First-principles data

PET-MAD-S 1.6 (machine-learned potential) run on HfZr5C3N3 [#8] finished: lowest optical phonon at the zone centre (negative if imaginary) = 125.8 cm⁻¹
SevenNet-0 (machine-learned potential) run on Rb2PdF3Cl [#38] finished: lowest optical phonon at the zone centre (negative if imaginary) = 60.32 cm⁻¹
HSEsol+SOC run on Ca3MgO [Pm-3m] finished: lowest optical phonon at the zone centre (negative if imaginary) = 156.7 cm⁻¹
PBEsol run on Ni2CuAl [P4/mmm] finished: lowest optical phonon at the zone centre (negative if imaginary) = 183.6 cm⁻¹
Stillinger-Weber (force field) run on Zn4S3Te [Pm] finished: lowest optical phonon at the zone centre (negative if imaginary) = 80.57 cm⁻¹
PBEsol run on ordered Mg0.5Zn0.5S0.5Se0.5 [#160], -1% equibiaxial strain in (10-10) finished: lowest optical phonon at the zone centre (negative if imaginary) = 64.63 cm⁻¹
PET-OMat-S (machine-learned potential) run on LaGaWO6 [#149] finished: lowest optical phonon at the zone centre (negative if imaginary) = 98.71 cm⁻¹
rev-vdW-DF2 run on TeAsBr [#11] finished: lowest optical phonon at the zone centre (negative if imaginary) = 53.40 cm⁻¹
SevenNet-0 (machine-learned potential) run on HfMn2P2 [#139] finished: lowest optical phonon at the zone centre (negative if imaginary) = 93.90 cm⁻¹
PBEsol run on BaAu3Cu2 [P6/mmm] finished: lowest optical phonon at the zone centre (negative if imaginary) = 64.94 cm⁻¹
r²SCAN+D3(BJ)-ATM run on C6H4F4Br2P2 [P-1] finished: lowest optical phonon at the zone centre (negative if imaginary) = 30.77 cm⁻¹, mean electronic relative permittivity = 2.881, long-wavelength refractive index (mean over directions) = 1.697
PET-OMat-S (machine-learned potential) run on LuAu2 [#191], +2.4% [0001] uniaxial strain finished: lowest optical phonon at the zone centre (negative if imaginary) = 42.46 cm⁻¹
SevenNet-0 (machine-learned potential) run on Fe3Pt2PdNi6 [#25] finished: lowest optical phonon at the zone centre (negative if imaginary) = 60.26 cm⁻¹
r2SCAN run on Zr3GeP [#63] finished: lowest optical phonon at the zone centre (negative if imaginary) = 90.34 cm⁻¹
PET-MAD-S 1.6 (machine-learned potential) run on Mg3RuPd2InPb2 [#38] finished: lowest optical phonon at the zone centre (negative if imaginary) = 60.89 cm⁻¹
SevenNet-l3i5 (machine-learned potential) run on ordered W0.5Mo0.5Pt [#123] finished: lowest optical phonon at the zone centre (negative if imaginary) = 75.58 cm⁻¹
PET-OMAD-S (machine-learned potential) run on CaPtGa6 [#123] finished: lowest optical phonon at the zone centre (negative if imaginary) = 52.86 cm⁻¹
PBEsol run on HfPd5Al4 [#123] finished: lowest optical phonon at the zone centre (negative if imaginary) = 58.66 cm⁻¹
PET-OMat-S (machine-learned potential) run on Hf3IrAu2Al3 [#189] finished: lowest optical phonon at the zone centre (negative if imaginary) = 91.68 cm⁻¹
MACE-MPA-0 (machine-learned potential) run on Co3AgCu2 [P3m1] finished: lowest optical phonon at the zone centre (negative if imaginary) = 51.83 cm⁻¹
HSE06 run on WNi2 [I4/mmm] finished: lowest optical phonon at the zone centre (negative if imaginary) = 141.8 cm⁻¹
PBEsol run on CuGa2PS2 [I-4m2] finished: lowest optical phonon at the zone centre (negative if imaginary) = 77.35 cm⁻¹
MEAM (force field) run on Fe6Co [#166] finished: lowest optical phonon at the zone centre (negative if imaginary) = 138.0 cm⁻¹
PBEsol run on PdIn5 [#123] finished: lowest optical phonon at the zone centre (negative if imaginary) = 56.21 cm⁻¹